According to r2SCAN, a vacant oxygen site next to a tungsten atom occupying a hafnium lattice site (Va_O–W_Hf) in m-HfO2 (on the O site with 3 Hf neighbours at a mean 2.08 Å, net spin 2 μB at charge +2 and 1 μB at charge +1, in a metastable form at charge +2 and +1) (remark: this method missed its lab check) has a transition level above valence band (+2/+1) of 2.61 eV and a transition level below conduction band (+2/+1) of 1.98 eV. At the rev-vdW-DF2//r2SCAN+rVV10 level, a reconstructed α-cristobalite SiO2(101) with NH2, after replacing 1.2 NH2 per nm² by F (1.63 nm² cell) (remark: the surface is metastable, as it has a lower form) shows a shift of the vacuum level from the unmodified surface (against the potential deep in the slab) of 0.62 eV.